DFT results

According to LDA, AlMnSi(001) surface [P4/nmm] (11.4 Å film) has a magnetic moment per atom of 0.62 μB per atom. At the r2SCAN level, scheelite-type holmium vanadate shows a magnetic moment per atom of 0.67 μB per atom. According to r2SCAN, NiCo4(110) surface [I4/m] (11.6 Å film) has a magnetic moment per atom of 1.63 μB per atom. According to r2SCAN, Ni5PdFe4(110) surface [Pmmm] (4.1 Å film) has a magnetic moment per atom of 1.62 μB per atom. According to HISS, a sheet of FeWO4Cl [P4/nmm] (2 layers) (remark: not the ground state) has a magnetic moment per atom of 0.71 μB per atom. At the HISS level, AlAgCo2(11-20) surface [P-6m2] (4.0 Å film) shows a magnetic moment per atom of 0.99 μB per atom. At the HISS level, Ni3Ir(110) surface [P4/mmm] (7.3 Å film) (remark: doubtful: the cells may be in different spin or electronic states, so their differences needn't come from the stated change) shows a magnetic moment per atom of 0.98 μB per atom. According to PBEsol, GaFe4Hf5(101) surface [P4/mmm] (9.2 Å film) (remark: doubtful) has a magnetic moment per atom of 0.14 μB per atom. According to r2SCAN, CoCsF3(11-20) surface [P6_3/mmc] (6.2 Å film) has a magnetic moment per atom of 0.60 μB per atom. According to SCAN+rVV10, MnAu4Ag [P4/mmm] (remark: not the ground state) has a magnetic moment per atom of 0.74 μB per atom. According to HISS, a (100)-oriented slab of Al2Ga2Mn3 (about 8 Å thick (on the ordered crystal's own axes), with Tl for the outermost Al) has a magnetic moment per atom of 1.54 μB per atom. According to PBEsol, the (11-20) surface of AgCuF6 [R-3] (13.1 Å film) has a magnetic moment per atom of 0.01 μB per atom.